With PET-MAD-S 1.6 (machine-learned potential), we obtain for AuAgIn₃Sn in Pmm2 a K0 of 57 GPa.